DFT results

HfO2 (space group Pca21), -3% uniaxial strain along [010] | PET-MAD-S 1.6 (machine-learned potential) | lattice thermal conductivity at 300 K, averaged over x, y and z 11.82 W/(m K) | mean phonon thermal conductivity κph at 300 K, excluding phonon-isotope scattering 11.86 W/(m K); vs experiment: unstrained HfO2 (phase not stated): thermal conductivity = 1.14 W/(m K) (298 to 698 K)
ordered ZnSe0.2Te0.8 (space group No. 44) | r2SCAN meta-GGA (remark: doubtful) | lattice thermal conductivity at 300 K, averaged over x, y and z 10.61 W/(m K) | mean phonon thermal conductivity κph at 300 K, excluding phonon-isotope scattering 10.95 W/(m K)
ordered Hf0.75Zr0.25S2 (space group No. 10) | PET-OMat-S (machine-learned potential) | lattice thermal conductivity at 300 K, averaged over x, y and z 2.551 W/(m K) | mean phonon thermal conductivity κph at 300 K, excluding phonon-isotope scattering 2.559 W/(m K)
zinc-blende indium antimonide (space group No. 216), (111) in-plane biaxial strain of +1.5% | PET-OMat-S (machine-learned potential) | lattice thermal conductivity at 300 K, averaged over x, y and z 10.54 W/(m K) | lattice contribution to the thermal conductivity normal to the c axis at 300 K 10.85 W/(m K) | c-axis component of the lattice thermal conductivity tensor at 300 K 9.921 W/(m K) | mean phonon thermal conductivity κph at 300 K, excluding phonon-isotope scattering 10.59 W/(m K); vs experiment: unstrained InSb (F-43m): thermal conductivity = 16 W/(m K) (300 K, lattice part), thermal conductivity = 0.17 W/(cm K) (273 K); unstrained InSb (sphalerite, F-43m): thermal conductivity = 16 W/(m K) (300 K)
ordered Cd0.75Zn0.25S0.5Se0.5 (space group No. 156) | PET-OMat-S (machine-learned potential) | lattice thermal conductivity at 300 K, averaged over x, y and z 6.651 W/(m K) | lattice contribution to the thermal conductivity normal to the c axis at 300 K 6.696 W/(m K) | c-axis component of the lattice thermal conductivity tensor at 300 K 6.560 W/(m K) | mean phonon thermal conductivity κph at 300 K, excluding phonon-isotope scattering 6.827 W/(m K)
AlAs2B (space group No. 115), (100) in-plane biaxial strain of -3% | PET-OMAD-S (machine-learned potential) | lattice thermal conductivity at 300 K, averaged over x, y and z 33.23 W/(m K) | lattice contribution to the thermal conductivity normal to the c axis at 300 K 42.16 W/(m K) | c-axis component of the lattice thermal conductivity tensor at 300 K 15.36 W/(m K) | mean phonon thermal conductivity κph at 300 K, excluding phonon-isotope scattering 33.73 W/(m K)
Mg2ZnN2 (space group I4/mmm), at 8 GPa | PET-OMat-S (machine-learned potential) | lattice thermal conductivity at 300 K, averaged over x, y and z 14.14 W/(m K) | lattice contribution to the thermal conductivity normal to the c axis at 300 K 14.48 W/(m K) | c-axis component of the lattice thermal conductivity tensor at 300 K 13.46 W/(m K) | mean phonon thermal conductivity κph at 300 K, excluding phonon-isotope scattering 14.88 W/(m K)
Al8AsN7 (space group No. 216) | r2SCAN meta-GGA | lattice thermal conductivity at 300 K, averaged over x, y and z 54.06 W/(m K) | mean phonon thermal conductivity κph at 300 K, excluding phonon-isotope scattering 54.07 W/(m K)
Be3O4Zn (space group No. 121) | r2SCAN meta-GGA | lattice thermal conductivity at 300 K, averaged over x, y and z 36.43 W/(m K) | lattice contribution to the thermal conductivity normal to the c axis at 300 K 36.49 W/(m K) | c-axis component of the lattice thermal conductivity tensor at 300 K 36.32 W/(m K) | mean phonon thermal conductivity κph at 300 K, excluding phonon-isotope scattering 38.41 W/(m K)
zirconium disulfide (ZrS2) (space group No. 11) | PET-OMAD-S (machine-learned potential) | lattice thermal conductivity at 300 K, averaged over x, y and z 10.41 W/(m K) | mean phonon thermal conductivity κph at 300 K, excluding phonon-isotope scattering 10.79 W/(m K); vs experiment: ZrS2 (P-3m1): thermal conductivity = 2.22 W/(m K)
S2SeZn3 (space group No. 157) | PET-OMat-S (machine-learned potential) | lattice thermal conductivity at 300 K, averaged over x, y and z 13.98 W/(m K) | lattice contribution to the thermal conductivity normal to the c axis at 300 K 14.14 W/(m K) | c-axis component of the lattice thermal conductivity tensor at 300 K 13.64 W/(m K) | mean phonon thermal conductivity κph at 300 K, excluding phonon-isotope scattering 14.59 W/(m K)
spinel magnesium gallate | GGA-PBEsol | lattice thermal conductivity at 300 K, averaged over x, y and z 21.63 W/(m K) | mean phonon thermal conductivity κph at 300 K, excluding phonon-isotope scattering 21.86 W/(m K); vs experiment: thermal conductivity = 16.26 W/(m K) (spinel, single crystal, 298 K)
Cu2GaAlO4 (space group Pmma) | GGA-PBEsol (remark: doubtful) | lattice thermal conductivity at 300 K, averaged over x, y and z 24.87 W/(m K) | mean phonon thermal conductivity κph at 300 K, excluding phonon-isotope scattering 25.27 W/(m K)
SiO2 (space group I-42d) | PET-MAD-S 1.6 (machine-learned potential) | lattice thermal conductivity at 300 K, averaged over x, y and z 15.24 W/(m K) | lattice contribution to the thermal conductivity normal to the c axis at 300 K 16.21 W/(m K) | c-axis component of the lattice thermal conductivity tensor at 300 K 13.30 W/(m K) | mean phonon thermal conductivity κph at 300 K, excluding phonon-isotope scattering 15.27 W/(m K); vs experiment: SiO2 (amorphous, fused quartz): thermal conductivity = 1.38 W/(m K) (300 K); SiO2 (hexagonal): thermal conductivity = 6.8 W/(m K) (in the basal plane, 298 K); SiO2 (α-quartz, P3121): thermal conductivity = 12 W/(m K) (along c, 273 K)
ordered Cd0.6Hg0.4S (space group No. 160) | r2SCAN meta-GGA (remark: doubtful) | lattice thermal conductivity at 300 K, averaged over x, y and z 1.538 W/(m K) | lattice contribution to the thermal conductivity normal to the c axis at 300 K 1.898 W/(m K) | mean phonon thermal conductivity κph at 300 K, excluding phonon-isotope scattering 1.563 W/(m K)
Ga3AlAs3P (space group R3m) | PET-MAD-S 1.6 (machine-learned potential) | lattice thermal conductivity at 300 K, averaged over x, y and z 28.22 W/(m K) | lattice contribution to the thermal conductivity normal to the c axis at 300 K 32.90 W/(m K) | mean phonon thermal conductivity κph at 300 K, excluding phonon-isotope scattering 28.76 W/(m K)
ordered In0.5Al0.5P0.5Sb0.5 (space group No. 160), (0001) in-plane biaxial strain of -2.4% | PET-MAD-S 1.6 (machine-learned potential) | lattice thermal conductivity at 300 K, averaged over x, y and z 12.55 W/(m K) | lattice contribution to the thermal conductivity normal to the c axis at 300 K 14.14 W/(m K) | c-axis component of the lattice thermal conductivity tensor at 300 K 9.368 W/(m K) | mean phonon thermal conductivity κph at 300 K, excluding phonon-isotope scattering 12.59 W/(m K)
ZnCd3S4 (space group P-43m) | GGA-PBEsol | lattice thermal conductivity at 300 K, averaged over x, y and z 11.27 W/(m K) | mean phonon thermal conductivity κph at 300 K, excluding phonon-isotope scattering 11.91 W/(m K)
Mg2Zn3S3Se2 (space group R3m) | PET-OMat-S (machine-learned potential) | lattice thermal conductivity at 300 K, averaged over x, y and z 8.237 W/(m K) | lattice contribution to the thermal conductivity normal to the c axis at 300 K 9.647 W/(m K) | c-axis component of the lattice thermal conductivity tensor at 300 K 5.417 W/(m K) | mean phonon thermal conductivity κph at 300 K, excluding phonon-isotope scattering 8.539 W/(m K)
ordered GaSb0.375As0.625 (space group No. 119) | PET-MAD-S 1.6+D3(BJ) (machine-learned potential) | lattice thermal conductivity at 300 K, averaged over x, y and z 22.90 W/(m K) | lattice contribution to the thermal conductivity normal to the c axis at 300 K 22.82 W/(m K) | c-axis component of the lattice thermal conductivity tensor at 300 K 23.06 W/(m K) | mean phonon thermal conductivity κph at 300 K, excluding phonon-isotope scattering 23.30 W/(m K)
ordered Cd0.5Zn0.5S (space group No. 122) | PET-OMAD-S (machine-learned potential) | lattice thermal conductivity at 300 K, averaged over x, y and z 11.90 W/(m K) | lattice contribution to the thermal conductivity normal to the c axis at 300 K 12.42 W/(m K) | c-axis component of the lattice thermal conductivity tensor at 300 K 10.86 W/(m K) | mean phonon thermal conductivity κph at 300 K, excluding phonon-isotope scattering 12.47 W/(m K)
ordered Cd0.2Hg0.8S0.2Te0.8 (space group No. 44) | r2SCAN meta-GGA | lattice thermal conductivity at 300 K, averaged over x, y and z 0.456 W/(m K) | mean phonon thermal conductivity κph at 300 K, excluding phonon-isotope scattering 0.457 W/(m K)
O8Sn3Zr (space group No. 47) | PET-OMat-S (machine-learned potential) | lattice thermal conductivity at 300 K, averaged over x, y and z 23.37 W/(m K) | mean phonon thermal conductivity κph at 300 K, excluding phonon-isotope scattering 24.15 W/(m K)
MgS3Zn2 (space group No. 119), P = 1 GPa | r2SCAN meta-GGA | lattice thermal conductivity at 300 K, averaged over x, y and z 16.20 W/(m K) | lattice contribution to the thermal conductivity normal to the c axis at 300 K 17.93 W/(m K) | mean phonon thermal conductivity κph at 300 K, excluding phonon-isotope scattering 16.89 W/(m K)